Relaxed structures from a DFT study of the etch step (*Ge)GeF3 + F(g) → *Ge• + GeF4(g) (F• breaking the last Ge-Ge back bond; once the site has reacted with 2 F2) on Ge(110), with one F on each top Ge atom

They can include metastable forms and reference structures, such as a clean host or a free molecule. Learned potentials proposed many of the starting structures, and made any amorphous part.

A slab (F17Ge60H12), relaxed in r2SCAN+rVV10 with the first 24 atoms held:
89
Lattice="11.9997 0 0 0 11.3135 0 0 0 27.5" pbc="T T F"
H 2 0.518 6
H 6 0.518 6
H 10 0.518 6
H 0 3.724 6
H 4 3.724 6
H 8 3.724 6
H 2 6.175 6
H 6 6.175 6
H 10 6.175 6
H 0 9.381 6
H 4 9.381 6
H 8 9.381 6
Ge 2 1.414 7.253
Ge 6 1.414 7.253
Ge 10 1.414 7.253
Ge 0 2.828 7.253
Ge 4 2.828 7.253
Ge 8 2.828 7.253
Ge 2 7.071 7.253
Ge 6 7.071 7.253
Ge 10 7.071 7.253
Ge 0 8.485 7.253
Ge 4 8.485 7.253
Ge 8 8.485 7.253
Ge 2.013 0.008 9.241
Ge 9.988 0.018 9.238
Ge 4.009 4.236 9.238
Ge 7.997 4.228 9.25
Ge 11.993 4.227 9.228
Ge 1.998 5.636 9.201
Ge 6.016 5.657 9.237
Ge 10.008 5.65 9.24
Ge 4.005 9.903 9.237
Ge 7.993 9.899 9.242
Ge 11.984 9.932 9.207
Ge 6.004 0.019 9.267
Ge 1.956 7.113 11.116
Ge 2.012 1.422 11.241
Ge 9.986 1.413 11.248
Ge 0.006 2.818 11.22
Ge 6.014 7.087 11.211
Ge 10.023 7.05 11.242
Ge 3.993 8.462 11.206
Ge 8.051 8.479 11.231
Ge 11.987 8.539 11.187
Ge 5.993 1.386 11.319
Ge 4.023 2.847 11.255
Ge 7.994 2.83 11.267
Ge 3.944 4.43 13.121
Ge 1.908 5.716 13.068
Ge 2.074 0.022 13.248
Ge 11.988 4.204 13.215
Ge 6.027 5.743 13.246
Ge 3.987 9.8 13.23
Ge 8.034 9.853 13.236
Ge 0.028 9.977 13.162
Ge 9.997 0.029 13.261
Ge 7.955 4.254 13.252
Ge 10.019 5.641 13.257
Ge 6.003 11.189 13.259
F 5.516 2.428 14.867
Ge 1.981 7.038 15.088
Ge 0.067 8.539 15.109
Ge 0.133 2.793 15.217
Ge 3.884 3.16 15.188
Ge 10.116 7.098 15.244
Ge 2.152 1.398 15.316
Ge 10.1 1.429 15.285
Ge 6.078 7.117 15.303
Ge 3.988 8.389 15.283
Ge 8.124 8.48 15.288
Ge 8.425 3.202 15.448
F 4.02 0.208 15.504
F 7.662 0.718 15.639
Ge 5.885 0.362 15.661
F 9.406 4.57 15.961
F 6.016 9.964 16.105
F 1.945 5.829 16.337
F 0.116 9.597 16.475
F 0.07 3.841 16.595
F 4.21 4.092 16.579
F 6.255 5.982 16.596
F 10.238 0.421 16.671
F 7.246 3.284 16.675
F 8.48 9.43 16.685
F 1.837 0.601 16.807
F 10.562 6.559 16.828
F 3.54 9.184 16.75
F 5.629 1.124 17.164
